MnMoO4 (No. 88) by r²SCAN+U+rVV10 → band-edge d-orbital character (lesser of donor at the valence edge and acceptor at the conduction edge) 42 %